Computed values

crystal; system; functional; remark; result
monoclinic HfO₂; Cuᵢ, spin state with total moment 1 μB for defect charge 0 and 0 μB for defect charge -1; DFT-HSE06; "one charge is never the lowest (negative U); the host also self-traps holes; such energies were too low in their lab check"; "vertical emission energy for recombination of a valence band hole with the defect in charge state -1 3.72 eV; vertical absorption energy for exciting a valence band electron to the defect at charge 0 5.67 eV"
atomic Cl adsorbed on Mo/Si-terminated tetragonal MoSi2(110); -; rev-vdW-DF2; this method missed its lab check on binding energies; "ΔG_ads (harmonic approximation, 200 °C, 10 Pa) -2.76 eV; ΔG_ads (harmonic approximation, 300 °C, 10 Pa) -2.56 eV; ΔG_ads (harmonic approximation, 400 °C, 10 Pa) -2.36 eV"
(101)-oriented α-cristobalite SiO₂ capped with 4.9 Cl atoms per nm² of surface; Mo(CO)6 adsorbed, slab cell with a surface area of 1.63 nm²; ωB97M-V//r2SCAN+rVV10; not checked against measurements; energy of molecular adsorption, with negative values meaning bound -0.52 eV
clean (110) surface of RuAl; "Si atom (in Cl2Si; bonded to 2 Cl, and to 2 Ru of the surface) of reacted SiHCl3 (split into Cl2Si (on Ru), H (on Ru) and Cl (on Al and Ru)), adsorbed at an areal density of 1.00/nm²"; r2SCAN on r2SCAN+rVV10 geometries; other products may be lower; "ground-state q_Bader(Si) 1.69 e; Si Bader charge (core-hole state, incl. hole charge) 0.77 e; gain in QTAIM electron population of the adsorbate due to the core hole (exaggerates the charge transfer) 1.47"